Simulation summary

* AlGaO₃, (0001) slab, about 9 Å thick, with Bi for the outermost Ga: BLYP VBM depth below vacuum 4.3 eV
* wurtzite aluminium arsenide(10-10) [P6₃mc], 6.9 Å film: LAK VBM depth below vacuum 5.7 eV; vs experimental value: AlAs (F-43m): ionisation energy 6 eV
* SrSiN₂(010) [P2₁/c], 7.3 Å film: DFT-PBE VBM depth below vacuum 3.5 eV
* CdCl2-type cobalt dichloride [R-3m], isolated sheet, 1 layer: DFT-HSE06 VBM depth below vacuum 8.3 eV
* AlGa₂P₃(100) [Imm2], 5.8 Å film: DFT-PBEsol VBM depth below vacuum 5.5 eV
* dilithium oxide (Li₂O) [Fm-3m], (111) surface, 15.9 Å film: DFT-PBEsol VBM depth below vacuum 4.0 eV
* BiSbSeTe2 [R3m], sheet, 2 layers: RPBE+D3 (remark: doubtful) VBM depth below vacuum 5.0 eV
* ordered Sn₀.₂₅Si₀.₇₅(11-20) [R3m], 8.1 Å film, hydrogen-capped: DFT-PBE VBM depth below vacuum 4.7 eV
* Ga₆SeS₅, isolated sheet: PBE+D3(BJ) (remark: doubtful) VBM depth below vacuum 5.9 eV
* hafnium(IV) selenide (HfSe₂) [P6₃/mmc], isolated sheet, 1 layer: PBE+D3(BJ) VBM depth below vacuum 6.3 eV
* MoVTaO₈, isolated sheet: DFT-HSE06 (remark: doubtful) VBM depth below vacuum 9.9 eV
* 2H-germanium carbide(10-10), 8.4 Å film, hydrogen-capped: DFT-PBEsol VBM depth below vacuum 4.4 eV